First-principles data

[sX-LDA] Cs2NiF5 (P4/mmm): largest spin moment on one atom = 1.250 μB
[TM] InTaS2 (P-6m2), +1.2% [0001] uniaxial strain: density of states within about 0.2 eV of the Fermi level = 0.341 states/eV per atom, mean Fermi velocity = 5.152 10⁵ m/s, energy relative to the unstrained cell = 1.409 meV/atom, uniaxial stress, positive in tension = 1.687 GPa
[PET-MAD-S 1.6 (machine-learned potential)] Zn2Mg2Ba (I4/mmm): volume = 26 Å³/atom
[GFN1-xTB (tight binding)] GaAl4P4Bi (R3m): volume = 24 Å³/atom
[r2SCAN] InSc2N (C2/m): density of states within about 0.4 eV of the Fermi level = 0.474 states/eV per atom
[optB86b-vdW] Ga2SbS4 (I4/m), under biaxial strain of +2.4% in the (001) plane, other dimensions fixed (remark: doubtful: a missing or small moment may come from starting with too little spin, or none): density of states within about 0.2 eV of the Fermi level = 0.687 states/eV per atom
[r2SCAN] Ta2V3N5 (P-6m2): volume = 9 Å³/atom
[PBEsol] TaLuP2 (P6_3/mmc): density of states within about 0.2 eV of the Fermi level = 0.066 states/eV per atom, shear modulus (Hill average) = 85.12 GPa, Young's modulus (Hill average) = 213.7 GPa, elastic constant C11 = 242.1 GPa, elastic constant C12 = 104.4 GPa, elastic constant C13 = 96.92 GPa
[PBEsol] Pd2Be (I4/mmm): computed band gap = 0.0 eV
[PET-MAD-S 1.6 (machine-learned potential)] Al3PAs2 (I-4m2), ε_biax = +2% in the (001) plane: volume = 23 Å³/atom
[RPA@PBEsol] FeMn2Si (F-43m) (remark: not the ground state; doubtful: it includes the strain energy of another functional's geometry): energy of formation = -0.3 eV/atom
[rSCAN] InAl4P3As2 (Imm2) (remark: doubtful: it includes the strain energy of another functional's geometry): energy of formation = -0.6 eV/atom
[r2SCAN+SOC] RuCu2Al (Pmmm): energy of formation = -0.2 eV/atom
[AM05] AuPd4In (P3m1): density of states within about 0.2 eV of the Fermi level = 1.018 states/eV per atom
[PBEsol+D3(BJ)] Al2Ca2Se5 (P-3m1): energy of formation = -1.3 eV/atom
[PBEsol] Al2Cs2SeS3 (Pm): bulk modulus = 15 GPa